{"compound": "Li1 Rh1 Se2", "space_group": "#164", "system": "neutral Rh interstitial, 36 atoms/cell", "method": "MGGAC", "reflectance (589 nm) [%]": 40.19, "n at 589 nm": 3.551, "589 nm extinction coefficient": 1.743, "n at 193 nm": 2.069}